{"compound": "monoclinic Fe5CoNi4", "space_group": "P2/m", "system": "(110) face, 8.5 Å thick layer", "method": "GGA-PBEsol", "average nearest-neighbor distance ⟨dNN⟩ [Å]": 2.408, "distance between the top and bottom atomic planes of the slab [Å]": 7.862, "minimum distance between any two atoms [Å]": 2.382}
{"compound": "monoclinic Ta2NbMoC3", "space_group": "Pm", "method": "PET-OMat-S (machine-learned potential)", "V/N [Å³/atom]": 12.2}
{"compound": "orthorhombic Ta2W2C3N", "space_group": "Fmm2", "method": "MACE-MPA-0 (machine-learned potential)", "modulus of rigidity (Hill average) [GPa]": 143.2, "VRH-averaged elastic modulus E [GPa]": 379.4, "largest normal-mode wavenumber at the simulation cell's Brillouin-zone center [cm⁻¹]": 554.2, "mixing energy relative to TaWN2 and TaWC2 in the Pmm2 structure [meV/atom]": 2.995}
{"compound": "MnFeGaAs", "space_group": "P21", "method": "GGA-PBEsol", "magnetic moment per atom [μB per atom]": 0.75}
{"compound": "hexagonal HfNbCN", "space_group": "P-6m2", "system": "neutral Hf monovacancy (V_Hf), 32-site supercell", "method": "GGA-PBEsol", "mean density of states in a window of roughly ±0.4 eV centred on EF [states/eV per atom]": 0.260}
{"compound": "cubic Ge5C3", "space_group": "P-43m", "method": "GGA-PBEsol", "ρ [g cm⁻³]": 5.750, "average nearest-neighbor distance ⟨dNN⟩ [Å]": 2.085, "cell parameter a [Å]": 4.867, "average distance between C and its 4 nearest neighbours [Å]": 2.058, "average distance between Ge and its 4 nearest neighbours [Å]": 2.144}
{"compound": "orthorhombic Si3CSn2", "space_group": "Imm2", "system": "(010) face, 17.7 Å thick layer", "method": "vdW-DF-cx", "remark": "doubtful: it includes the strain energy of another functional's geometry", "surface formation energy [J m⁻²]": 1.22}
{"compound": "BiSbS3", "system": "sheet", "method": "GGA-PBE", "VBM depth below vacuum [eV]": 5.95}
{"compound": "hexagonal La2Zn6Pb3Si", "space_group": "P-6m2", "method": "revTPSS", "mean density of states in a window of roughly ±0.4 eV centred on EF [states/eV per atom]": 0.488}
{"compound": "monoclinic Y6ScAlN8", "space_group": "C2/m", "system": "C atom occupying a N lattice site (C_N) (site 3 of 4), with 12.5% carbon", "method": "DFT-LDA", "total spin magnetic moment of the cell [μ_B]": 0.997, "largest atomic spin magnetic moment [μ_B]": 0.208}
{"compound": "trigonal HfNbN2", "space_group": "P-3m1", "method": "PET-OMat-S (machine-learned potential)", "V/N [Å³/atom]": 11.3}
{"compound": "Ta2GeTe", "space_group": "Imm2", "system": "(010) surface, 3.6 Å film", "method": "GGA-PBE", "work function φ [eV]": 4.43}
{"compound": "trigonal LaY3O6", "space_group": "P3m1", "system": "(11-20) face, 3.7 Å thick layer", "method": "HSE06+D3(BJ)", "computed energy gap [eV]": 3.99}
{"compound": "rhombohedral Pb4SnSe5", "space_group": "R-3m", "system": "(11-20) face, 4.3 Å thick layer", "method": "GGA-PBEsol", "average nearest-neighbor distance ⟨dNN⟩ [Å]": 2.790, "distance between the top and bottom atomic planes of the slab [Å]": 2.017, "minimum distance between any two atoms [Å]": 2.724}
{"compound": "trigonal GeSi4C", "space_group": "P3m1", "system": "neutral Ge monovacancy (V_Ge), 24-site supercell", "method": "GFN1-xTB (tight binding)", "mean density of states in a window of roughly ±0.4 eV centred on EF [states/eV per atom]": 0.320}
{"compound": "Cd5SSe2Te2", "space_group": "R3m", "method": "Stillinger-Weber (force field)", "bulk modulus [GPa]": 49}